Ca3ZnTe4 (calcium zinc telluride) in #215, (210) facet; r2SCAN+rVV10 (remark: perhaps lowered by a distortion); surface energy γ: 0.48 J/m^2
W2Mo3Si3 (tungsten molybdenum silicide) in #72, (130) facet; r2SCAN; surface energy γ: 2.71 J/m^2
Cs2In7Sb (cesium indium antimonide) in #115, (103) facet; r2SCAN; surface energy γ: 0.41 J/m^2
TaVC in P3m1, (0001) surface; r2SCAN+rVV10; surface energy γ: 3.18 J/m^2
Ta4BTe8(110) surface in #55; r2SCAN+rVV10; surface energy γ: 0.37 J/m^2
PbAl2Br8 (lead aluminum bromide) in #12, (010) facet; r2SCAN+rVV10; surface energy γ: 0.08 J/m^2
Ni3In2S2 shandite(0001) surface, no spin; r2SCAN+rVV10; surface energy γ: 0.83 J/m^2
ScHf3N (scandium hafnium nitride) in #31, (021) facet; r2SCAN; surface energy γ: 1.89 J/m^2
GaAl3As4 (gallium aluminum arsenide) in #215, (310) facet; r2SCAN (remark: perhaps lowered by a distortion); surface energy γ: 1.08 J/m^2
Sr5Sn2P6 in Pbam, (110) surface; r2SCAN+rVV10; surface energy γ: 0.90 J/m^2
AgCd2GaS4 (silver cadmium gallium sulfide) in #8, (010) facet; r2SCAN; surface energy γ: 0.33 J/m^2
Ti3PtN (titanium platinum nitride) in #167, (10-14) facet; r2SCAN; surface energy γ: 2.33 J/m^2